Computed values

With PET-OMAD-S (machine-learned potential), we obtain for WMoGe$_{4}$(110) [P4/mmm] (7.0 Å thick film) an E$_{surf}$ of 1.68 J/m².
Calculations on the (100) surface of RaBiO2I [Cmcm] (6.2 Å film) with r²SCAN yield a CBM depth below vacuum of 3.46 eV.
With rev-vdW-DF2, we obtain for $\mathrm{V_{Ca}}$ (q = 0) (14-fold site) in Ca$_{3}$Au$_{4}$Sn [R-3m] (32 atoms per supercell) an average DOS within approximately ±0.4 eV of the Fermi level of 0.378 states/eV per atom.
Calculations on $\mathrm{F_{O}}$ in Cs$_{4}$RbCuO$_{2}$Se [P4/mmm] (substitution level 1/8) with r²SCAN (remark: doubtful) yield a total spin moment m$_{s}$ of the cell of 0.926 μ_B.
Calculations on $\mathrm{Sn_{In}}$ in TiAl3-type Pd$_{3}$In [I4/mmm] (substitution level 1/8) with r2SCAN+D3(BJ) (remark: doubtful: the average over energy may be far from the value at the Fermi level itself, and can even change the other way) yield an average DOS within approximately ±0.4 eV of the Fermi level of 0.439 states/eV per atom.
With rVV10, we obtain for a neutral H interstitial in CaRuO4 [I41/amd] (48-atom cell) a total spin moment m$_{s}$ of the cell of 1 μ_B and a largest on-site spin moment of 1.007 μ_B.
With OFR2, we obtain for PbSn$_{2}$S$_{2}$Se(100) [Cmc2$_{1}$] (11.3 Å thick film) a theoretical min. direct gap of 0.913 eV.
With r²SCAN, we obtain for Au$_{6}$AgSn$_{5}$ [Pm] an average DOS within approximately ±0.4 eV of the Fermi level of 0.355 states/eV per atom.